{"compound": "orthorhombic Zn₂BiNaF₈", "space_group": "No. 65", "method": "r2SCAN", "electrons per atom (filled shells, F 2p)": 5.7, "band centre from the valence band top (filled shells, F 2p) [eV]": -3.04}
{"compound": "tetragonal SrBa₂B₁₈", "space_group": "No. 123", "method": "r2SCAN", "electrons per atom (filled shells, Ba 5p)": 5.9, "band centre from the Fermi level (filled shells, Ba 5p) [eV]": -12.33, "electrons per atom (filled shells, B 2p)": 2.5, "band centre from the Fermi level (filled shells, B 2p) [eV]": -4.13}
{"compound": "orthorhombic CuYCaTe₃", "space_group": "No. 63", "method": "r2SCAN+rVV10", "electrons per atom (filled shells, Y 4d)": 2.0, "electrons per atom (filled shells, Cu 3d)": 9.8, "band centre from the valence band top (filled shells, Cu 3d) [eV]": -2.38, "electrons per atom (filled shells, Te 5s)": 1.8, "band centre from the valence band top (filled shells, Te 5s) [eV]": -11.24, "electrons per atom (filled shells, Te 5p)": 4.9}
{"compound": "Y2Pt3GaGe4", "space_group": "P-4m2", "method": "r2SCAN", "electrons per atom (filled shells, Ga 4p)": 2.2, "band centre from the Fermi level (filled shells, Ga 4p) [eV]": -4.95, "electrons per atom (filled shells, Ge 4s)": 1.4, "band centre from the Fermi level (filled shells, Ge 4s) [eV]": -9.46, "electrons per atom (filled shells, Ge 4p)": 2.9, "band centre from the Fermi level (filled shells, Ge 4p) [eV]": -4.19}
{"compound": "monoclinic Sn₂AgBaSe₆", "space_group": "No. 15", "method": "r2SCAN+rVV10", "electrons per atom (filled shells, Ag 4d)": 9.6, "band centre from the Fermi level (filled shells, Ag 4d) [eV]": -4.14, "electrons per atom (filled shells, Ba 5p)": 6.0, "band centre from the Fermi level (filled shells, Ba 5p) [eV]": -12.98, "electrons per atom (filled shells, Sn 5s)": 1.3, "band centre from the Fermi level (filled shells, Sn 5s) [eV]": -8.10}
{"compound": "VCr2Pd9", "space_group": "P4/mmm", "method": "r2SCAN", "electrons per atom (filled shells, V 3d)": 3.7, "band centre from the Fermi level (filled shells, V 3d) [eV]": -1.95, "electrons per atom (filled shells, Cr 3d)": 4.8, "band centre from the Fermi level (filled shells, Cr 3d) [eV]": -1.80, "electrons per atom (filled shells, Pd 4d)": 9.3, "band centre from the Fermi level (filled shells, Pd 4d) [eV]": -2.92}
{"compound": "trigonal Nb₆Mn₃O₁₁", "space_group": "No. 164", "method": "r2SCAN+U", "electrons per atom (filled shells, Mn 3d)": 5.2, "band centre from the valence band top (filled shells, Mn 3d) [eV]": -3.89, "electrons per atom (filled shells, Nb 4d)": 3.3, "band centre from the valence band top (filled shells, Nb 4d) [eV]": -3.18, "electrons per atom (filled shells, O 2p)": 5.0, "band centre from the valence band top (filled shells, O 2p) [eV]": -5.47}
{"compound": "orthorhombic Nd₄GeO₈", "space_group": "No. 62", "method": "r2SCAN", "electrons per atom (filled shells, O 2p)": 4.9, "band centre from the valence band top (filled shells, O 2p) [eV]": -1.83}
{"compound": "monoclinic CsN₂H₆Te", "space_group": "No. 15", "method": "r2SCAN+rVV10", "electrons per atom (filled shells, Cs 5p)": 6.0, "band centre from the Fermi level (filled shells, Cs 5p) [eV]": -9.98, "electrons per atom (filled shells, N 2p)": 4.4, "band centre from the Fermi level (filled shells, N 2p) [eV]": -7.12, "electrons per atom (filled shells, H 1s)": 0.5, "band centre from the Fermi level (filled shells, H 1s) [eV]": -8.91}
{"compound": "monoclinic PuU₂Li₃S₆", "space_group": "No. 12", "method": "r2SCAN", "electrons per atom (filled shells, S 3p)": 4.7, "band centre from the Fermi level (filled shells, S 3p) [eV]": -3.90}
{"compound": "trigonal WLa₂Te₆O₁₈", "space_group": "No. 158", "method": "r2SCAN+rVV10", "electrons per atom (filled shells, Te 5s)": 1.4, "band centre from the valence band top (filled shells, Te 5s) [eV]": -8.14, "electrons per atom (filled shells, Te 5p)": 1.9, "band centre from the valence band top (filled shells, Te 5p) [eV]": -4.42, "electrons per atom (filled shells, O 2p)": 4.9, "band centre from the valence band top (filled shells, O 2p) [eV]": -2.75}
{"compound": "TlMoF6", "space_group": "C2/m", "method": "r2SCAN+U", "electrons per atom (filled shells, Tl 6s)": 1.9, "band centre from the valence band top (filled shells, Tl 6s) [eV]": -2.44, "electrons per atom (filled shells, Tl 6p)": 0.3, "band centre from the valence band top (filled shells, Tl 6p) [eV]": -4.85, "electrons per atom (filled shells, Mo 4d)": 3.1, "band centre from the valence band top (filled shells, Mo 4d) [eV]": -5.55}